Hf3Ge2 in P4/mbm, (100) surface, 10.7 Å film | MS2 (remark: doubtful: it includes the strain energy of another functional's geometry) | γ_surf: 2.4 J/m2
θ-aluminum(III) oxide in No. 12, (100) surface, film thickness 17.4 Å | MS2 (remark: doubtful: it includes the strain energy of another functional's geometry) | γ_surf: 0.8 J/m2 [experiment: Al2O3 (phase not stated): mean surface energy 0.9 J/m²]
Al2GaAs3 in No. 156, (11-20) surface, film thickness 6.0 Å | MACE-MPA-0 (machine-learned potential) | γ_surf: 0.6 J/m2
Ti5CN4 in No. 71, (010) surface, film thickness 8.5 Å | r²SCAN (remark: doubtful: it includes the strain energy of another functional's geometry) | γ_surf: 1.5 J/m2
Pt2GaSb in No. 31, (100) surface, film thickness 3.8 Å | GGA-PBE (remark: doubtful: it includes the strain energy of another functional's geometry) | γ_surf: 0.7 J/m2
ordered In0.5Al0.5P in No. 115, (100) surface, film thickness 10.0 Å | GGA-PBEsol | γ_surf: 0.8 J/m2
Zn2SeTe in P3m1, (11-20) surface, 8.4 Å film | PBE+D3(BJ) (remark: doubtful: it includes the strain energy of another functional's geometry) | γ_surf: 0.4 J/m2
HfMoN2 in No. 187, (11-20) surface, film thickness 7.4 Å | SevenNet-l3i5 (machine-learned potential) | γ_surf: 1.6 J/m2